DFT results

Cs2KBiCl6 (space group P21/c, No. 14) by r2SCAN+rVV10 => formation enthalpy -1.95 eV atom⁻¹
Be2(HPO3)(H2PO2)2·H2O (space group P1) by GGA-PBE => formation enthalpy -1.49 eV atom⁻¹